DFT results

formula & space group & case & theory & result \\
\hline
MgYCuZn & F-43m & - & DFT (LDA) & energy of formation -0.3 eV/atom \\
AuAg$_4$In & P2/m & - & N12 & density of states within about 0.4 eV of the Fermi level 0.308 states/eV per atom \\
Ti$_4$Ta$_4$SiGe$_3$ & Amm2 & (100) biaxial strain, ε = -1.2% & DFT-HSE06 & density of states within about 0.4 eV of the Fermi level 0.422 states/eV per atom; energy relative to the unstrained cell 6.146 meV/atom; mean in-plane stress, positive in tension -5.083 GPa \\
ScCuAu$_3$Sn & R3m & - & PET-MAD-S 1.6 (machine-learned potential) & highest zone-centre vibration of the computed cell 255.2 cm⁻¹ \\